Calculated properties

formula & symmetry & system & theory & result \\
\hline
Al5CuPtCo & P4mm & (110) facet, 4.0 Å thick film & HSE06 & calculated band gap 0.00 eV \\
VHf2C3 & P-3m1 & - & PBEsol & formation energy -0.75 eV per atom \\
TiTe2 & R-3m & 2D sheet, layer count 1 & PBEsol+DMFT & largest lasting moment of a d shell in the paramagnet 0.125 μB; largest instantaneous moment of a d shell 1.531 μB; mass enhancement of the quasiparticles 1.163 \\
GaCu2Zr & Fm-3m & - & r²SCAN+SOC & formation energy -0.33 eV per atom \\